- O vacancy near the SiO2/polar-Al0.25Ga0.75N interfaces, 3.0 Å into the amorphous SiO2 from interface 1, the metal face, (0001), of Al0.25Ga0.75N against SiO2, total charge +1, reaction: Si-H-Si → Si-Si + H on a nearby anion: hybrid DFT (HSE06) (remark: one path at one site in one model; not checked against measurements) forward barrier 1.90 eV, reverse barrier 1.56 eV, reaction energy (final less initial state) 0.34 eV
- O-vacancy defect near the interface of an amorphous Al2O3 film on amorphous SiO2, 5.2 Å into the amorphous Al2O3 from interface 1, total charge +2, reaction: H in the O vacancy + H on a nearby anion → the vacancy + H2: DFT (r2SCAN) (remark: one path at one site in one model; an end point may not be fully relaxed; may include a change elsewhere in the stack; not checked against measurements) forward barrier 0.47 eV, reverse barrier 1.33 eV, reaction energy (final less initial state) -0.86 eV
- a Si dangling bond (backed by two Si and one O) near the interface of HfSiO4 on Si(001), 0.7 Å into the Si from interface 1, the upper (001) face of Si against HfSiO4, total charge 0, reaction: Si-H → bare Si + H in a nearby bond: DFT (r2SCAN) (remark: one path at one site in one model; the same calculation in HSE06 missed its lab check) forward barrier 2.81 eV, reverse barrier 0.84 eV, reaction energy (final less initial state) 1.97 eV
- Ge dangling bond with mixed back-bonding (two Si, one Ge) near SiO2-covered relaxed Si0.5Ge0.5(001), 0.9 Å into the Si0.5Ge0.5 from interface 1, total charge 0, reaction: Ge-H + H′2 → Ge-H′ + HH′: HISS (remark: one path at one site in one model; HSE06 and r2SCAN have different tops; the same calculation in HSE06 missed its lab check) forward barrier 3.04 eV, reverse barrier 3.04 eV